Simulation summary

Compound  Space group  Case  Theory  Remark  Result
aluminum nitride  -  interstitial N, q = +2, S = 1/2, approximately C1 symmetry  PBEsol on HSE06 geometries  -  summed spin population Σρ(Al) 0.09 electrons; summed spin population Σρ(N) 0.91 electrons
isolated slab with 8 metal-atom layers built from bulk ferroelectric Pca21 Hf0.5Zr0.5O2 in the (001) orientation  -  c as the polar axis, Hf and Zr alternating plane by plane, 1 by 2 supercell of area 53 Å² with 1 O²⁻ shifted to its positive face from its negative face  one-shot HSE06 on r²SCAN+rVV10 orbitals and geometries  not checked against measurements; the k-mesh can miss a band edge  bulk-based EA of the positively polarized surface 2.41 eV; EA (bulk band edge, negative polar face) 2.83 eV
Ge(100)-2×1 saturated with one OH and one H per dimer (OH groups aligned on one side of the row)  -  band of the antisymmetric Mo-O stretch of O bonded to Mo (mixed with the bend of OH bonded to Ge; one mode per cell) at the reacting site after the step O-H* + MoO2Cl2 → O-MoO2Cl* + HCl, 1.3 nm² per periodic cell  r²SCAN+rVV10  the product may have lower forms  harm. freq. 955 1/cm; harmonic vibrational frequency upon H-to-D isotopic substitution 949 1/cm
6R-calcium disilicide  -  J ∥ [1-100] on (11-20), single crystal, Fuchs-Sondheimer-type diffuse surfaces with p = 0  r²SCAN + a Boltzmann size-effect model  not checked against measurements; its bulk resistivity comes from a calculation that missed its lab check  295 K resistivity of a square nanowire, 5 nm × 5 nm cross-section 84.9 micro-ohm cm; 295 K resistivity of a square nanowire, 10 nm × 10 nm cross-section 56.4 micro-ohm cm; 295 K resistivity of a square nanowire, 20 nm × 20 nm cross-section 41.6 micro-ohm cm
α-cristobalite SiO2(101) with 4.9 single silanols per nm²  -  band of the skeletal bend at C bonded to Mo and O (mixed with the skeletal bend at Mo bonded to five C and O; the 2nd highest in wavenumber of 4 such; 3 modes per cell) at the reacting site after the step Mo(CO)6 → Mo(CO)5* + CO, 1.6 nm² cell  DFT-PBEsol  not checked against measurements; the product may have lower forms; rough, from few k-points  IR band intensity per simulation cell (sum over both field directions parallel to the surface) 29 km/mol
SiHF2* → SiF2* + H* on Ru(0001)  -  -  r²SCAN+rVV10//rev-vdW-DF2  the same calculation in rev-vdW-DF2 missed its lab check  Ea from the adsorbed reactant 0.03 eV
3L MoSe2/WSe2/WSe2 (bottom → top, AbA CaC AcA)  -  bottom-up stacking notation, uppercase anions, strained into a commensurate 1×1 cell  HSE06-D3(BJ) on r²SCAN+rVV10 geometries  not checked against measurements  electrostatic potential jump from the vacuum below to the vacuum above 74.1 mV; perpendicular 2D polarization P⊥ (positive from bottom to top) 0.656 pC/m
zinc-blende SiGe  F-43m  interstitial Si, an ordered alloy, charge -1, spin 1/2, about C1 symmetry, nucleus: Si with 1 Si at 2.37 Å and 3 Ge at 2.41 to 2.42 Å, 2.92 Å from the atom with the most spin  DD-PBE0 on HSE06 geometries  the state is in doubt; probably depends on the cell's size  net unpaired spin inside the atomic Voronoi polyhedron 0.036 electrons